V3PdCu (I4mm), neutral Cu-on-Pd antisite, 25-atom cell, from the pure elements; BEEF-vdW (remark: doubtful: it includes the strain energy of another functional's geometry); E_form 0.55 eV
Sc6Ir5Pt (Cmmm); DFT-HSE06; D(E) averaged from about 0.4 eV below to about 0.4 eV above E_F 0.237 states/eV per atom